DFT results

missing oxygen atom in a low-density amorphous InGaZnO4 network of 5.53 g/cm³, 168-atom model no. 8; r2SCAN + transition-state theory (remark: a learned potential made the glass; not checked against measurements); activation energy of the defect's diffusivity (charge +2, 100 to 400 °C): 1.23 eV; log10 of the diffusivity's Arrhenius prefactor in cm²/s (charge +2, 100 to 400 °C): -2.0
SiO2 (amorphous, dried, strained and exposed Si, free OH: 1.4/nm²), C atom (in C3H5O2; bonded to 2 H and 2 C) of reacted EtCOOH (split into C3H5O2 (on Si) and H (on O)), coverage = 0.69/nm2; HSE06 ΔSCF on r2SCAN+rVV10 geometries (remark: its lab check passed, but had no case like this; one small patch, and a learned potential made the glass; the surface is metastable, as it has a lower form; other products may be lower); core-level C 1s binding energy (from the vacuum level of the adsorbate-free surface, calibrated to one measured line): 291.52 eV
monoclinic (P21/c) HfO2, clamped to the polar phase's (011) plane at -3% biaxial strain, in its own lowest orientation; HSE06 on r2SCAN+rVV10 geometries (remark: not checked against measurements); theoretical band gap: 5.92 eV
Ru (ruthenium metal) [P6_3/mmc, No. 194], freestanding 0.47-nm-thick (10-10)-oriented thin film, 4 atomic layers, both surfaces Ru-terminated and cleaved 0.78 Å above the next layer, T = 300 K, transport along [1-210]; RPBE on rescaled r2SCAN geometries (remark: not checked against measurements); ballistic conductance per width (Fermi level shifted by -0.2 eV): 9.53 G₀/nm; ballistic conductance per width (Fermi level shifted by -0.1 eV): 8.94 G₀/nm; ballistic conductance per width (Fermi level shifted by +0.1 eV): 8.70 G₀/nm; ballistic conductance per width (Fermi level shifted by +0.2 eV): 7.18 G₀/nm
Mo(110), with half a layer of O in threefold hollows (2×1), O atom (in CH3O3S; bonded to S, and to Mo of the surface) of reacted MeSO3H (split into CH3O3S (on Mo) and H (on O)), coverage 0.89 per nm²; PBEsol ΔSCF on r2SCAN+rVV10 geometries (remark: not checked against measurements; other products may be lower); core-level O 1s binding-energy shift (relative to O bonded to S in gaseous MeSO3H, after adding the adsorbate-free surface's work function): -0.84 eV